Calculated properties

## an adlayer of NiCp on Al/Ni-terminated NiAl(110), 1.64 nm² cell
RPBE//rev-vdW-DF2 results
remark: not checked against measurements
E_f per adsorbate at 4.3 nm⁻² (average, referenced to Ni(s), CH4(g) and H2(g)): 7.19 eV